r²SCAN+rVV10 gives Si₂H₆ adsorbed on bare hexagonal La₂O₃(0001) (intact molecule, surface coverage 0.83 nm^-2) (remark: at best metastable, as a reacted form is lower in r2SCAN+rVV10) a ΔE_vac on adsorption of 0.79 eV.